DFT results

Within r²SCAN+rVV10, SbI3Cl8 in P-1 is found to have a formation enthalpy of -0.6 eV/atom.